Simulation summary

crystal	space group	case	functional	remark	substitution energy [eV]
MgO8Cl2	P21/c	F substituting for O (site 4 of 4), 1 in 32	r2SCAN+rVV10	-	-0.41
monoclinic As3Ga2In2P	Pm	substitutional N on the As site (site 6 of 6), 1 in 12	r2SCAN	-	1.67
tetragonal Al3Fe4Si	P4/mmm	substitutional Pb on the Al site (14-fold site), 1 in 12	TM	doubtful: it includes the strain energy of another functional's geometry	3.28
Pd3S	Cmcm	P substituting for S, 1 in 8	PET-OMAD-S (machine-learned potential)	-	-0.47
cubic CrMn4W	F-43m	substitutional Ni on the Cr site, 1 in 4	LDA	doubtful: it includes the strain energy of another functional's geometry	-0.05
monoclinic Sb4Se7Sn	P21/m	substitutional In on the Sn site, 1 in 4	r2SCAN+rVV10	-	0.30
kesterite Cu2GeS4Zn	I-4	substitutional Ru on the Zn site, 1 in 4	r2SCAN	-	2.55
cubic AlCoHfRu	F-43m	substitutional Sn on the Al site, 1 in 8	MS-PBEl	doubtful: it includes the strain energy of another functional's geometry	1.10
thortveitite-type As2Ca2O7	-	substitutional Se on the O site (site 1 of 3), 1 in 21	SevenNet-l3i5 (machine-learned potential)	doubtful: the cell's symmetry or starting geometry may have kept it from a lower structure	3.04
Cd3ZnSe4	P-43m	Al substituting for Zn, 1 in 4	PET-OMat-S (machine-learned potential)	-	-0.06
tetragonal Pd5Sn7	I4mm	substitutional As on the Sn site (site 2 of 3), 1 in 21	PBEsol	-	0.50
zircon-type ScVO4	I41/amd	W substituting for V, 1 in 6	PBEsol	-	2.28
monoclinic AlO6ScY2	P21/c	substitutional La on the Y site, 1 in 8	r2SCAN	-	0.49
chalcopyrite AgInS2	I-42d	Rh substituting for In, 1 in 8	LDA	doubtful: it includes the strain energy of another functional's geometry	2.19
PtCuZn3Sn2	P63/mmc	Pb substituting for Sn, 1 in 12	HSE06	-	0.56
tetragonal In9LaY2	P4/mmm	substitutional Ta on the Y site, 1 in 4	r2SCAN+SOC	doubtful: it includes the strain energy of another functional's geometry	3.42
Ga2Te5	I4/m	Ir substituting for Te (3-fold site), 1 in 20	r2SCAN	-	2.55
cubic FeMnSi2	Fm-3m	substitutional Cu on the Mn site, 1 in 8	r2SCAN-L	doubtful: it includes the strain energy of another functional's geometry	0.90
Hf4Ir3Cu	Pmm2	Mn substituting for Cu, 1 in 4	r2SCAN+rVV10	doubtful: it includes the strain energy of another functional's geometry	1.39
trigonal Al3Pt2	P-3m1	substitutional Ti on the Pt site, 1 in 18	PBEsol	-	3.71
tetragonal Au3PdZr2	P4mm	substitutional Cd on the Pd site, 1 in 4	r2SCAN+rVV10	-	1.71
CuMoO4-III	-	substitutional Sb on the Cu site, 1 in 4	HSE06	not the ground state; doubtful: it includes the strain energy of another functional's geometry	0.68
orthorhombic ordered Mg0.25Cd0.75Te	Pmm2	substitutional Ga on the Cd site (site 1 of 2), 1 in 12	r2SCAN	-	1.24
Ta2O5	Cmmm	Au substituting for Ta, 1 in 8	r2SCAN	-	13.13